| compound | symmetry | theory | result |
|---|---|---|---|
| BiSbO4 | I41/a | HSE06 | crystallographic density Dx 8.053 g/cm³; ⟨dNN⟩ 1.977 angstrom; unit-cell edge length a 5.324 angstrom; unit-cell parameter c 11.48 angstrom; mean bond length between the Sb site and its 4 nearest neighbours 1.891 angstrom |
| AuPt | P-3m1, #164 | PBEsol | electronic density of states near the Fermi level (within about 0.2 eV) 0.942 states/eV per atom; average vF 4.362 10⁵ m/s; Drude ħω_p (rms average over x, y and z) 6.600 eV; intraband plasma frequency ωp (E ∥ ab) 6.838 eV; unscreened plasma frequency along c 6.096 eV; direction-averaged ρλ 7.163 10⁻¹⁶ Ω m² |